Simulation summary

formula; case; method; remark; BDE at 0 K [eV]
gas-phase dissociation FeCpH → FeH + Cp; -; PBE0-D3(BJ)//ωB97X-D3(BJ); not checked against measurements; 3.68
splitting of a free CF3NF2 molecule into neutral NF2CF2 and F fragments; parent molecule: pentafluoromethylamine; CCSD(T)//ωB97X-D3(BJ); not checked against measurements; 5.41
removal of CO from gaseous Mo(CO)4(PH3) to leave Mo(CO)3(PH3); -; B2GP-PLYP-D3(BJ)//ωB97X-D3(BJ); not checked against measurements; 1.72
splitting of a free CuHCl molecule into neutral CuH and Cl fragments; -; PBE0-D3(BJ)//ωB97X-D3(BJ); "not checked against measurements; the double hybrid and the other functionals disagree"; 2.55
the gas-phase dissociation Fe(CO)4(OH2) → Fe(CO)4 + H2O; -; PBE0-D3(BJ)//ωB97X-D3(BJ); "not checked against measurements; the double hybrid and the other functionals disagree; a ground state's spin is unsure"; 0.29
the gas-phase dissociation GaMe3(NH3) → GaMe2(NH3) + CH3; -; r2SCAN-D4//ωB97X-D3(BJ); not checked against measurements; 3.07
removal of NH3 from gaseous TiCl2(NH3) to leave TiCl2; -; ωB97M-V//ωB97X-D3(BJ); not checked against measurements; 1.26
the gas-phase dissociation TaCl3Br → TaCl2Br + Cl; -; r2SCAN-D4//ωB97X-D3(BJ); "not checked against measurements; a ground state's spin is unsure"; 4.55
the gas-phase dissociation Te(OH) → Te + OH; -; PBE0-D3(BJ)//ωB97X-D3(BJ); not checked against measurements; 2.59
vapor-phase CH2=CF splitting into neutral C2HF and H fragments; parent molecule: 1-fluorovinyl radical; ωB97M-V//ωB97X-D3(BJ); not checked against measurements; 2.16
the gas-phase dissociation AlCl(SMe) → Al(SMe) + Cl; -; CCSD(T)//ωB97X-D3(BJ); not checked against measurements; 3.30
gas-phase dissociation SH(NEtMe) → S(NEtMe) + H; -; CCSD(T)//ωB97X-D3(BJ); not checked against measurements; 2.94
splitting of a free TiHF molecule into neutral TiF and H fragments; -; r2SCAN-D4//ωB97X-D3(BJ); not checked against measurements; 2.74
splitting of a free GeH(CF3) molecule into neutral Ge(CF3) and H fragments; -; CCSD(T)//ωB97X-D3(BJ); not checked against measurements; 2.94
the gas-phase dissociation Nb(NtBu)F → NbF + NtBu; -; B2GP-PLYP-D3(BJ)//ωB97X-D3(BJ); not checked against measurements; 5.73
the gas-phase dissociation HNEt2 → NHEt + C2H5; parent molecule: diethylamine; r2SCAN-D4//ωB97X-D3(BJ); not checked against measurements; 3.06
the gas-phase dissociation MnMe(CO) → MnMe + CO; -; r2SCAN-D4//ωB97X-D3(BJ); "not checked against measurements; a structure keeps a stray imaginary mode; a ground state's spin is unsure"; 1.17
splitting of a free Ti(SiCl3)Cl3 molecule into neutral Ti(SiCl3)Cl2 and Cl fragments; -; PBE0-D3(BJ)//ωB97X-D3(BJ); not checked against measurements; 3.69
gas-phase dissociation Mo(NtBu)2(NH2)2 → Mo(NtBu)(NH2)2 + NtBu; -; r2SCAN-D4//ωB97X-D3(BJ); "not checked against measurements; a ground state's spin is unsure"; 5.04
splitting of a free GeF2Cl2 molecule into neutral GeF2Cl and Cl fragments; -; r2SCAN-D4//ωB97X-D3(BJ); not checked against measurements; 3.85
reaction Al(OH2)(g) → Al(g) + H2O(g); -; PBE0-D3(BJ)//ωB97X-D3(BJ); "not checked against measurements; a structure keeps a stray imaginary mode; the neutral has a lower form"; 0.37
splitting of a free PdBr2 molecule into neutral PdBr and Br fragments; -; CCSD(T)//ωB97X-D3(BJ); not checked against measurements; 1.92
gas-phase dissociation SnCl4(thf) → SnCl3(thf) + Cl; thf: tetrahydrofuran; PBE0-D3(BJ)//ωB97X-D3(BJ); not checked against measurements; 3.37
gas-phase dissociation SbHMe → SbH + CH3; -; ωB97M-V//ωB97X-D3(BJ); not checked against measurements; 2.23